MoSi2-type PdZr2
functional: r2SCAN
shear modulus μ: 50 GPa
modulus of elasticity in tension: 134 GPa

rhombohedral La6MoO12 (space group #148)
functional: r2SCAN
high-frequency dielectric constant ε_∞: 4.58
lowest optical phonon frequency at Γ: 84 cm^-1
frequency of the highest optical mode at the Γ point (LO–TO splitting included): 722 cm^-1